| Crystal | System | Functional | Remark | Result |
|---|---|---|---|---|
| amorphous-phase InGaZnO4 | O atom (bonded to 2 In and 2 Zn; 3.88 Å from the defect) at an O vacancy (charge +2; the missing O was bonded to 1 In, 1 Ga and 1 Zn; nearest metals Ga at 2.3 Å, In at 2.5 Å, Zn at 2.7 Å, Ga at 2.7 Å and Ga at 3.2 Å) | HSE06 on r2SCAN geometries | such values missed their lab check; a learned potential made the glass | quadrupole coupling C_Q of ¹⁷O -1.73 MHz |
| amorphous In-Ga-Zn oxide (In:Ga:Zn = 2:1:1) | O atom (bonded to 3 In and 1 Zn; 3.02 Å from the defect) at an O vacancy (charge +2; the missing O was bonded to 2 In and 2 Ga; nearest metals In at 2.2 Å, In at 2.5 Å, Ga at 2.5 Å, Ga at 2.6 Å and In at 3.0 Å) | LAK on r2SCAN geometries | such values missed their lab check; a learned potential made the glass; includes a lasting rearrangement of the glass | quadrupole coupling C_Q of ¹⁷O -2.31 MHz |
| amorphous indium gallium zinc oxide with an atomic ratio of In:Ga:Zn = 3:2:1 | O atom (bonded to 3 In and 1 Ga; to 2 In and 1 Ga without the defect; 3.58 Å from the defect) at interstitial H (charge -1; as H on metal; nearest metals Ga at 1.8 Å, In at 2.0 Å, Zn at 2.4 Å, In at 2.5 Å and Ga at 2.8 Å) | r2SCAN | such values missed their lab check; a learned potential made the glass; usually not the lowest form at this charge; includes a lasting rearrangement of the glass | quadrupole coupling C_Q of ¹⁷O 3.59 MHz; field-gradient asymmetry η 0.28 |
| amorphous indium gallium zinc oxide with an atomic ratio of In:Ga:Zn = 3:1:2 | O atom (bonded to 4 In at 2.09 to 2.40 Å), undefected host, quenched structure no. 6 | r2SCAN with semicore states | such values missed their lab check; a learned potential made the glass | quadrupole coupling C_Q of ¹⁷O 1.92 MHz |
| amorphous In-Ga-Zn oxide (In:Ga:Zn = 1:1:2) | O atom (neighbours Ga at 1.84 Å (which has 4 O), Zn at 1.94 Å (4 O), Zn at 1.94 Å (4 O); 2.58 Å from the defect) at an O vacancy holding one H (charge -1; as H on metal; the missing O was bonded to 1 In and 2 Zn; nearest metals Zn at 1.9 Å, Zn at 2.3 Å, Zn at 2.9 Å, In at 2.9 Å and Zn at 3.3 Å) | r2SCAN | such values missed their lab check; a learned potential made the glass; it may ionize in a larger cell; metals trap two of the electrons, and in HSE06 such forms are almost never as stable as charge +1; includes a lasting rearrangement of the glass | quadrupole coupling C_Q of ¹⁷O 4.26 MHz; field-gradient asymmetry η 0.52 |
| amorphous indium gallium zinc oxide with an atomic ratio of In:Ga:Zn = 1:3:2 | O atom (of a hydroxyl; neighbours Ga at 1.85 Å (which has 4 O), Zn at 2.12 Å (5 O); H at 0.968 Å; 0.97 Å from the defect) at interstitial H (charge +1; as a hydroxyl; nearest metals Ga at 2.4 Å, Zn at 2.5 Å, Zn at 2.8 Å, Zn at 2.9 Å and Zn at 2.9 Å) | LAK on r2SCAN geometries | such values missed their lab check; a learned potential made the glass | quadrupole coupling C_Q of ¹⁷O 7.00 MHz; field-gradient asymmetry η 0.83 |
| amorphous Ga-Zn-O with Ga:Zn = 1:1 | O atom (bonded to 1 Ga and 2 Zn; 3.05 Å from the defect) at an O vacancy holding one H (charge -1; as H on metal; the missing O was bonded to 2 Ga and 2 Zn; nearest metals Ga at 1.3 Å, Zn at 1.8 Å, Zn at 2.1 Å, Zn at 3.2 Å and Zn at 3.4 Å) | LAK on r2SCAN geometries | such values missed their lab check; a learned potential made the glass; metals trap two of the electrons, and in HSE06 such forms are almost never as stable as charge +1 | quadrupole coupling C_Q of ¹⁷O 4.34 MHz |
| amorphous indium gallium zinc oxide with an atomic ratio of In:Ga:Zn = 4:1:1 | O atom (bonded to 2 In and 1 Ga at 1.83 to 2.09 Å), undefected host, quenched structure no. 3 | r2SCAN | such values missed their lab check; a learned potential made the glass | quadrupole coupling C_Q of ¹⁷O 5.19 MHz; field-gradient asymmetry η 0.46 |
| amorphous indium gallium zinc oxide with an atomic ratio of In:Ga:Zn = 10:1:1 | O atom (neighbours Zn at 1.94 Å (which has 4 O), In at 2.15 Å (4 O), In at 2.21 Å (5 O), In at 2.30 Å (5 O); 2.46 Å from the defect) at an O vacancy holding two H (charge 0; as two H on metals; the missing O was bonded to 3 In; nearest metals In at 1.7 Å, In at 2.3 Å, In at 2.3 Å, In at 3.1 Å and In at 3.6 Å) | LAK on r2SCAN geometries | such values missed their lab check; a learned potential made the glass | quadrupole coupling C_Q of ¹⁷O 1.89 MHz; field-gradient asymmetry η 0.83 |
| amorphous In-Ga oxide (In:Ga = 1:2) | O atom (bonded to 3 Ga at 1.85 to 1.93 Å), defect-free, quenched sample 2 | LAK on r2SCAN geometries | such values missed their lab check; a learned potential made the glass | quadrupole coupling C_Q of ¹⁷O 4.47 MHz |
| amorphous In-Ga-Zn oxide (In:Ga:Zn = 2:3:1) | O atom (bonded to 2 Ga and 1 Zn; 2.98 Å from the defect) at interstitial H (charge -1; as H on metal; nearest metals Zn at 1.6 Å, Ga at 2.6 Å, Ga at 2.7 Å, Ga at 3.1 Å and Ga at 3.1 Å) | LAK on r2SCAN geometries | such values missed their lab check; a learned potential made the glass; usually not the lowest form at this charge | quadrupole coupling C_Q of ¹⁷O -3.70 MHz |
| amorphous In-Ga-O with In:Ga = 1:1 | O atom (bonded to 1 In and 2 Ga; 2.92 Å from the defect) at an O vacancy (charge 0; the missing O was bonded to 3 Ga; nearest metals Ga at 1.5 Å, Ga at 1.7 Å, Ga at 2.5 Å, In at 3.0 Å and Ga at 3.3 Å) | HSE06 on r2SCAN geometries | such values missed their lab check; a learned potential made the glass | quadrupole coupling C_Q of ¹⁷O 6.34 MHz |
| amorphous In-Zn oxide (In:Zn = 2:1) | O atom (bonded to 4 In; 3.25 Å from the defect) at an O vacancy (charge +2; the missing O was bonded to 4 In; nearest metals In at 2.0 Å, In at 2.1 Å, In at 2.3 Å, In at 2.6 Å and In at 3.4 Å) | LAK on r2SCAN geometries | such values missed their lab check; a learned potential made the glass | quadrupole coupling C_Q of ¹⁷O -1.86 MHz |
| amorphous In-Zn-O with In:Zn = 1:2 | O atom (bonded to 1 In and 3 Zn; 3.53 Å from the defect) at interstitial H (charge +1; as a hydroxyl; nearest metals Zn at 2.5 Å, Zn at 2.5 Å, In at 2.7 Å, In at 2.9 Å and Zn at 3.1 Å) | r2SCAN | such values missed their lab check; a learned potential made the glass; includes a lasting rearrangement of the glass | quadrupole coupling C_Q of ¹⁷O -3.31 MHz; field-gradient asymmetry η 0.66 |
| amorphous indium gallium zinc oxide with an atomic ratio of In:Ga:Zn = 1:1:4 | O atom (bonded to 1 Ga and 3 Zn; 3.92 Å from the defect) at interstitial H (charge -1; as a hydroxyl; nearest metals Zn at 2.3 Å, In at 2.6 Å, Ga at 2.7 Å, In at 2.8 Å and Ga at 2.8 Å) | LAK on r2SCAN geometries | such values missed their lab check; a learned potential made the glass; it may ionize in a larger cell; metals trap two of the electrons, and in HSE06 such forms are almost never as stable as charge +1; the sign means little, as η is near 1 | quadrupole coupling C_Q of ¹⁷O -3.24 MHz |
| amorphous In-Ga oxide (In:Ga = 1:5) | O atom (bonded to 1 In and 2 Ga at 1.87 to 2.12 Å), defect-free, quenched sample 1 | r2SCAN | such values missed their lab check; a learned potential made the glass | quadrupole coupling C_Q of ¹⁷O 5.81 MHz; field-gradient asymmetry η 0.56 |